DFT-LDA run on Sr2CuZn [Amm2], in the Sr2IrZn lattice finished: density of states within about 0.2 eV of the Fermi energy = 0.624 states/eV per atom, mean Fermi speed = 4.398 10⁵ m/s